DFT-HSE06 gives ilmenite-type LiNbO3 [R-3, no. 148] a ΔH_f of -2.6 eV per atom. Experiment gives LiNbO3 (hexagonal, R3c) a formation enthalpy of -1365.2 kJ/mol (298 K).
DFT-r2SCAN gives BiIrO4 [C2/c] a bulk modulus B of 109 GPa.
DFT-r2SCAN gives PbHf24Si7O64 [P-42m] a V/N of 11 Å3/atom.
DFT-PBEsol gives V6GeSi [Pm-3, no. 200] a V/N of 13 Å3/atom.
DFT-r2SCAN predicts that RhZn [Pm-3m] has a mass density of 10.48 g/cm3, a decomposition energy (negative if stable) of -41 meV per atom, an E_coh of 3.87 eV per atom and a DOS(E_F) of 0.47 per eV per atom.
DFT-r2SCAN gives BaZnGaF7 [P21/c] a net magnetization of 0.0 Bohr magnetons per atom.
r2SCAN+rVV10 predicts that the (100) surface of Cd4ZnTe5 [I-4m2] has a surface energy σ of 0.4 J m-2.
r2SCAN+rVV10 gives Ba3Bi4 [Fdd2, no. 43] a bulk modulus B of 28 GPa.
DFT-HSE06 gives BaMgO2 [P3121, no. 152] a theoretical minimum direct band gap of 4.82 eV and a theoretical band gap in the presence of spin-orbit coupling of 4.70 eV.
the study of a defect (r2SCAN, against HSE06's band edges) predicts that interstitial Ni in Al2Ge2O7 [C2/c] has a defect formation energy for a midgap Fermi level, minimized over the allowed atomic chemical potentials of 1.33 eV and an interstitial formation energy at mid-gap (elemental reference) of 1.22 eV.
DFT-r2SCAN predicts that a neutral O vacancy in Y3AlO6 [Cmc21] has a change in net spin moment caused by a single vacancy of 0.00 μ_B.
r2SCAN+rVV10 predicts that CaIn2Se4 [Cccm, no. 66] has a mass density of 5.07 g/cm3, a decomposition energy (negative if stable) of 24 meV per atom and an E_coh of 3.73 eV per atom.